Calculated properties

freestanding (100)-oriented tetragonal Hf0.5Zr0.5O2 (P42/nmc) thin film with a thickness of 8 cation layers, bare slab biaxially strained by +3%, Hf and Zr on alternating cation planes, indices based on a 3.6 × 3.6 × 5.2 Å unit cell
functional: r²SCAN+rVV10
remark: not checked against measurements; it may have no barrier to the lower form; only metastable; the k-mesh can miss a band edge
χ (bulk CBM, two-surface average): 2.23 eV

orthorhombic Cu2GeSe3 (Imm2, #44), r2SCAN-optimized geometry with lattice parameters a < c < b
functional: DFT-r2SCAN
remark: it has a gap, or nearly one, in some functional, so may be no metal
average Fermi velocity: 3.38 ×10⁵ m/s

AlMe2Cl adsorbed on bare anatase TiO2(101), not dissociated, surface concentration 0.86E14 cm-2
functional: RPBE-D3//r²SCAN+rVV10
remark: not checked against measurements
energy of adsorption from one-half of an isolated [(CH3)2AlCl]2 molecule: -1.23 eV

Si(100) (2×1) reconstructed surface with every dimer atom capped by one H, reaction aniline → NHPh* + H* (by N-H scission, opening one of the surface's Si-Si bonds), surface cell area 1.18 nm², p = 10 Pa
functional: transition-state theory on optB88-vdW//r²SCAN+rVV10
remark: r2SCAN+rVV10 missed its lab check on sticking probabilities; the saddle covers only part of the step
Arrhenius activation energy Ea with the adsorbed state as initial state, T = 250 °C: 1.04 eV
log10[k(250 °C)/s⁻¹] for the adsorbed precursor state reacting: 1.2
log10(k_rev/s⁻¹) at 250 °C: -1.0
log10 of the gross forward rate per site in s⁻¹ at 250 °C, not corrected for the reverse reaction: -6.8

amorphous In-Ga-Zn oxide (In:Ga:Zn = 1:3:2), Ga atom (bonded to 4 O; 3.17 Å from the defect) at an O vacancy holding one H (charge -1; as H on metal; the missing O was bonded to 2 In and 1 Ga; nearest metals Ga at 1.8 Å, In at 1.8 Å, In at 2.0 Å, Ga at 3.2 Å and Ga at 3.2 Å)
functional: DFT-r2SCAN
remark: not checked against measurements; a learned potential made the glass; it may ionize in a larger cell; metals trap two of the electrons, and in HSE06 such forms are almost never as stable as charge +1; without the cell's charged background, about 0.2 eV higher per unit of positive charge; with the core hole its sign may differ
initial-state chemical shift of the Ga 1s binding energy from its mean in the defect-free film: 0.04 eV
change in the atom's initial-state Ga 1s binding energy on introducing the defect: 0.05 eV

(0001) slab in vacuum with 3 cation layers cleaved from bulk wurtzite GaN (space group P6_3mc), (2×2) cell, OH⁻(ads) on the (+) face, H⁺(ads) on the (−) face, 3 of each per 35 Å²
functional: r²SCAN+rVV10
remark: not checked against measurements
effective coordination number (ECoN) of cation layer 1 from the positive polar face: 3.9
effective coordination number (ECoN) of cation layer 2 from the positive polar face: 4.0
effective coordination number (ECoN) of cation layer 3 from the positive polar face: 4.0

defective α-AlF3(01-12) surface with one AlF3 added as an ad-unit, ligand transfer F* + SiBr4 → Br* + SiFBr3, which hands Br to the added Al atom (originally bonded to 5 F), surface area of 1.92 nm² per cell
functional: rev-vdW-DF2//r²SCAN+rVV10
remark: not checked against measurements; the product has a lower form
reaction energy from the separated reactants to the separated products: 0.13 eV
ΔE_des of the gaseous product: 0.45 eV

InGaZnO4 (P2/m, #10), N–F defect pair (N_O–F_O), ordered-cation model, ground-state structure for each q
functional: DFT-HSE06
remark: the pair may not be bound; its two charges lie on unlike sites or axes; not checked against measurements
(+3/+1) thermodynamic transition level above the valence band edge: 0.53 eV
∂(ε(+3/+1) − E_VBM)/∂P: -41 meV/GPa
pressure derivative of the (+3/+1) level depth below the conduction-band minimum: 64 meV/GPa

the reaction CH3NCH2CH2N* → CH2NCH2CH2N* + H* on Al/Ni-terminated NiAl(110)
functional: r²SCAN+rVV10//rev-vdW-DF2
remark: the same calculation in rev-vdW-DF2 missed its lab check
energy barrier for the surface reaction from the adsorbed initial state: 1.17 eV

β-Si3N4, Au at an interstitial site (Au_i), μ_tot(q = 0) = 1 μB, μ_tot(q = -1) = 0 μB
functional: r²SCAN + one-dimensional multiphonon theory with HSE06 coupling
remark: other routes probably dominate; such values missed their lab check badly, and real capture can be far faster
hole capture cross-section σp at 300 K via direct multiphonon emission, defect charge q = -1 before capture: 5.3e-20 cm²

amorphous Ta2O5 surface bearing 4.7 OH groups per nm², tetrakis(dimethylamido)hafnium adsorbed on a full inhibitor layer of (dimethylamino)trimethylsilane (bound by SiMe3(NMe2) + H* → SiC3H9* + C2H7N; 3.9 per nm²), less one molecule per cell,, surface cell area 1.27 nm², p = 10 Pa
functional: transition-state theory on optB88-vdW//r²SCAN+rVV10
remark: not checked against measurements; one patch of a glass that a learned potential made; the slab has a lower form; with estimated vibrations
log10 of the equilibrium fractional coverage by the intact molecule at 250 °C, ignoring reactions: -7.6

Cu (Fm-3m), A step (close-packed, with a square microfacet) on the (111) surface, unreconstructed, one layer high, from the vicinal (112) surface with terraces 5.8 Å wide
functional: DFT-PBEsol
remark: such dipoles came out smaller than the few measured ones
dipole moment per step-edge period μ_step (positive for a work function decrease): 0.118 D

reaction ScCp2* + H* → Sc(Cp)* + CpH* on Al/Sc-terminated Al3Sc(111)
functional: rev-vdW-DF2
remark: this method missed its lab check; only an estimate, as no saddle converged
reaction barrier referenced to the separately adsorbed reactants: 1.31 eV

hydroxylated monoclinic HfO2(-111) surface (2.3 terminal OH/nm², 2.3 bridging OH/nm²), O atom (in C9H17HfN2O3; bonded to O and C) of the adsorbed product of the step O-Hf(C5H5)(NMe2)2* + O3 → O-Hf(C5H5)(NMe2)(NMeCH2-OOOH)* (earlier: HfCp(NMe2)3 binds at O-H and loses NMe2 as HNMe2), at a coverage of 0.76/nm²
functional: PBEsol ΔSCF on r²SCAN+rVV10 geometries
remark: not checked against measurements; the product may have lower forms; less sure, as electrons probably drifted into a level that the hole pulls down
O 1s binding energy shift relative to O bonded to O in gas-phase O3: -3.06 eV

H atom transfer from adsorbed AlH(CH3)2Br to the Al-terminated Al3Ti(110) surface, leaving Al(CH3)2Br*
functional: harmonic transition-state theory on rev-vdW-DF2
remark: this method missed its lab check on barriers; an adsorbate has partly split
log₁₀(k_−1/s⁻¹), reverse step, per site with θ = 1 for each reacting adsorbate, T = 300 °C: 12.7

CH3NC(CH3)O* + O* → CH3NC(CH2)O* + OH* step on the (10-11) surface of Ru
functional: harmonic transition-state theory on rev-vdW-DF2
remark: this method missed its lab check on barriers; the barrier may be too low, as DFT didn't follow the whole path
200 °C forward rate constant per site at unit coverages, log10(k/s⁻¹): 0.9
300 °C forward rate constant per site at unit coverages, log10(k/s⁻¹): 3.0
400 °C forward rate constant per site at unit coverages, log10(k/s⁻¹): 4.4
log₁₀(k_−1/s⁻¹), reverse step, per site with θ = 1 for each reacting adsorbate, T = 300 °C: 5.4